With r2SCAN+rVV10, we obtain for AgSbP$_2$Se$_6$ in P2$_1$, monoclinic a calculated density of 5.17 g/cm3, a decomposition energy (negative if stable) of 17 meV atom⁻¹ and an atomisation energy per atom of 3.10 eV per atom.

With DFT-r2SCAN, we obtain for Ba2SbO4 in C2/m a calculated density of 6.30 g/cm3, a decomposition energy (negative if stable) of 89 meV atom⁻¹ and an atomisation energy per atom of 4.96 eV per atom.

In the lab, CaAu2Ge2 (ThCr2Si2 type, I4/mmm) shows a density of 9.58 g/cm³ (X-ray density, X-ray diffraction). With DFT (LDA), we obtain for CaAu$_2$Ge$_2$ in P4/nmm, tetragonal a calculated density of 9.80 g/cm3 and a total density of states (TDOS) at E$_F$ of 0.34 per eV per atom.

Calculations on copper(I) bromide-IV in P4/nmm, tetragonal (temperature: 300, bands: hse06, carriers: holes, doping: 19) with AMSET (r2SCAN's bands fitted to HSE06's, with spin-orbit coupling) yield a ratio of POP to total scattering rate for holes in the pristine crystal at T = 300 K of 98 %, a 1/τ$_{POP}$ (holes, pure crystal, 300 K) of 249.8 per ps, an AMSET electrical conductivity at 300 K for a hole concentration of 10¹⁹ cm⁻³ of 25 S/cm and a Seebeck coefficient calculated with AMSET at 300 K and a hole concentration of 10¹⁹ cm⁻³ of 287 uV/K.

With r2SCAN+rVV10, we obtain for YAg in Cmcm, orthorhombic a maximum plasma frequency of 3.71 eV and a plasma frequency ratio (largest/intermediate) of 1.0.

Calculations on Li$_3$ClF$_2$ in I4/mmm, tetragonal with DFT-r2SCAN yield a net magnetization of 0.00 μB per atom.

Calculations on La3VSb5 in P63/mcm with r2SCAN+rVV10 yield a calculated density of 7.21 g/cm3, a decomposition energy (negative if stable) of 28 meV atom⁻¹, an atomisation energy per atom of 4.57 eV per atom and a total density of states (TDOS) at E$_F$ of 0.56 per eV per atom.

Calculations on ReB2C in C2/m with time-dependent LDA yield a main peak position of the TDDFT energy-loss function of 27.0 eV.

Measurements on CaHCl (P4/nmm) find a density of 2.45 g/cm³ (PbClF type, 298 K). Calculations on PbFCl-type calcium hydride chloride with rev-vdW-DF2 yield a calculated density of 2.59 g/cm3 and a decomposition energy (negative if stable) of -39 meV atom⁻¹.

With r2SCAN+rVV10, we obtain for Zn$_3$SbBr$_3$ in Pm, monoclinic a volume of 29.7 A^3/atom.

Calculations on sodium hexafluoroantimonate in P312, trigonal with DFT-PBEsol yield a maximum thickness-shear electromechanical coupling coefficient k² of 3.3 %, a highest e$_{31}$,f of a substrate-clamped film of 0.16 C/m² and a maximum energy harvesting figure of merit e$_{31}$,f²/ε of 0.8 GPa.

Calculations on NaTlO in R-3m, rhombohedral with a calculation of effective masses (r2SCAN on HSE06's structure, without spin-orbit coupling) yield a mean hole effective mass m$_h$* of 2.16 m_e, an electron effective mass for density of states calculations of 0.30 m_e, an effective electron mass m$_n$* in the direction of lowest mass of 0.24 m_e, a heaviest principal electron mass of 0.35 m_e, a splitting between the lowest and next conduction bands at the conduction band minimum of 3.49 eV and a valence-band DOS effective mass of 12.41 m_e.

Calculations on SrCdBiH in P3m1, trigonal with DFT-r2SCAN yield a formation enthalpy of -0.55 eV per atom.

With linear response in PBEsol, we obtain for Zr2H in Pn-3m an electron-phonon coupling strength of 0.71.

Calculations on Gd$_2$NpO$_6$ in Immm, orthorhombic with DFT-r2SCAN yield a calculated E$_g$ of 0.65 eV.

Calculations on Rb$_2$Cu$_2$ZrTe$_4$ in P4$_2$/mcm, tetragonal (temperature: 300) with Boltzmann equation in PET-MAD, on a structure that the potential relaxed and DFT didn't yield a MLIP-BTE fraction of phonon thermal conductivity arising from intermode tunneling at 300 K of 9 %, a four-phonon scattering rate normalized to the total rate for heat-carrying phonons at 300 K (BTE with MLP force constants) of 15 % and a MLIP-BTE mean free path Λ$_{50}$ at 50% thermal conductivity accumulation at 300 K of 21.6 nm.

With DFT-r2SCAN, we obtain for LiZrP in P6$_3$/mmc, hexagonal a net magnetization of 0.00 μB per atom.

With derived from HSE06 and from r2SCAN's bands fitted to HSE06's (with spin-orbit coupling), we obtain for niobium tetrachloride in C2/m, monoclinic a bandgap calculated with spin–orbit coupling (SOC) of 2.02 eV.

Calculations on NaLiTe in Pnma, orthorhombic with HSE06+D3 yield a net magnetization of 0.00 μB per atom.

With r2SCAN+U, we obtain for InCrO3 in Pnma a CBM effective mass of 0.36 m_e.

With Boltzmann equation in r2SCAN+rVV10, we obtain for Y$_2$MgCBr$_4$ in P-3m1, trigonal (temperature: 300) a lattice thermal conductivity (κ$_{xx}$ + κ$_{yy}$ + κ$_{zz}$)/3 at 300 K (r2SCAN, BTE) of 5.43 W/m-K, a 300 K lattice thermal conductivity (LTC) in the lowest-κ direction from r2SCAN Boltzmann transport calculations of 0.58 W/m-K, a lattice thermal conductivity anisotropy ratio κ$_{max}$/κ$_{min}$ at 300 K (BTE, r2SCAN) of 13.43, an average phonon broadening relative to mode frequency at 300 K from the BTE with the r2SCAN functional of 2.0 % and a relative coherence contribution to the lattice thermal conductivity at 300 K (BTE, r2SCAN) of 2 %.

With DFT-r2SCAN, we obtain for InZrS$_3$Cl in P2$_1$/m, monoclinic a calculated density of 3.73 g/cm3, a decomposition energy (negative if stable) of 45 meV atom⁻¹ and an atomisation energy per atom of 4.43 eV per atom.

With DFT-r2SCAN, we obtain for Pb2TeO5 in C2/c (temperature: 300) a 4-phonon to total scattering rate ratio for heat-carrying modes (phonon BTE, r2SCAN, 300 K) of 16 % and a phonon mean-free-path at a normalised accumulated thermal conductivity of 0.5 at 300 K (Peierls–Boltzmann equation, r²SCAN) of 4.4 nm.

Calculations on La$_2$PdSn$_4$ in Amm2, orthorhombic with DFT-r2SCAN yield a volume of 27.5 A^3/atom.